According to r2SCAN meta-GGA, Si3Ge:As (P-4m2, [As] = 1.9×10²⁰ cm⁻³, 1.56% of Ge sites) (atomically ordered alloy, neutral dopants on a regular lattice, r2SCAN cell of the dopant-free crystal, SOC off) (remark: not checked against measurements) has an E_V(doped) − E_V(undoped) with the host cores aligned of -0.011 eV, an unfolded spectral weight of the valence band maximum of 99 %, a fraction of the valence band edge state on arsenic of 0.3 %, a ΔE_C on doping (host-core aligned) of -0.042 eV, a conduction-band-edge spectral weight after doping of 97 % and an As-projected weight of the conduction-band edge of 2.1 %.

At the r2SCAN meta-GGA level, hafnium-doped R3m InGaZnO4 with a dopant concentration of 3.1×10²¹ cm⁻³ (25% of the gallium sites) (Ga and Zn on separate crystal planes, periodically arranged neutral dopants, cell fixed to the undoped r2SCAN one, spin-orbit interaction omitted) (remark: not checked against measurements) shows an E_V(doped) − E_V(undoped) with the host cores aligned of -0.145 eV, an unfolded spectral weight of the valence band maximum of 95 %, a fraction of the valence band edge state on hafnium of 0.8 %, a ΔE_C on doping (host-core aligned) of 0.033 eV, a conduction-band-edge spectral weight after doping of 95 % and a Hf-projected weight of the conduction-band edge of 2.4 %.